Calculated properties

Compound; Symmetry; System; Functional; Remark; Result
TiSi; Pnma; antisite mixing between the sublattices, long-range order parameter S = 0.50 (S = 1 fully ordered, S = 0 fully random), ferromagnetic starting moments; DFT (PBEsol); "the lattice partly rebuilt itself on relaxing; a cell changed shape, which a film might not allow; relaxed without spin"; "smallest nearest-neighbour separation between silicon atoms 2.24 angstrom; minimum Si–Ti nearest-neighbor distance 2.39 angstrom; smallest nearest-neighbour separation between titanium atoms 2.46 angstrom"
Al3Sc; Pm-3m; randomly placed Si atoms on Al sites, 5.8 per 100 lattice sites, or 8% of the Al sites; DFT (PBEsol); -; "smallest nearest-neighbour separation between silicon atoms 2.86 angstrom; minimum Si–Sc nearest-neighbor distance 2.76 angstrom; minimum Si–Al nearest-neighbor distance 2.79 angstrom; smallest nearest-neighbour separation between scandium atoms 3.84 angstrom; minimum Sc–Al nearest-neighbor distance 2.80 angstrom; smallest nearest-neighbour separation between aluminum atoms 2.82 angstrom"